Calculated properties

When a silicon atom occupying a gallium lattice site in GaPSe3Te (space group P1) (1 in every 6 substituted) is calculated with HSE06 (remark: doubtful: it includes the strain energy of another functional's geometry), the substitutional energy is 1.83 eV.
We ran r²SCAN on an antimony atom occupying a zinc lattice site (site 2 of 2) in 4H-ZnS (with 6.25% antimony) and found that its net μ_spin per cell is 1.007 μ_B and its largest local spin magnetic moment μ_spin is 0.285 μ_B.
We ran HSE06 on a neutral phosphorus vacancy defect (site 2 of 3) in ordered InP0.375As0.625 (space group R3m) (calculated in a cell of 48 atoms) (remark: doubtful: the moment doesn't fit the electron count, so bands are partly filled on this k-mesh) and found that its calculated gap between the highest occupied and lowest unoccupied levels is 0.000 eV, its net μ_spin per cell is 0.501 μ_B and its largest local spin magnetic moment μ_spin is 0.081 μ_B.
When a (0001)-oriented Nb3W surface (space group R-3m) (3.7 Å slab) is calculated with PBEsol, the density of electronic states g(E) within roughly 0.2 eV on either side of the Fermi level is 1.179 states/eV per atom.
We ran ωB97X on Ruddlesden-Popper Ba2ZrO4 and found that its calculated energy band gap is 9.78 eV.
When a neutral arsenic vacancy defect (site 1 of 2) in Al3PAsSb (space group P3m1) (48-atom cell, μi = μi(pure element)) is calculated with PBEsol (remark: doubtful), the E_f is 3.57 eV.
We ran HSE06 on a zinc atom occupying a germanium lattice site in Ni2Ge (space group P63/mmc) (1 in every 12 substituted) and found that its density of electronic states g(E) within roughly 0.4 eV on either side of the Fermi level is 0.389 states/eV per atom.
When an iron atom occupying a copper lattice site in CuO (space group I4/m) (1 in every 16 substituted) is calculated with r²SCAN, the length of lattice vector a is 6.908 Å, the lattice constant c is 3.883 Å and the ⟨d⟩ from the doped site to its 4 NNs is 1.955 Å.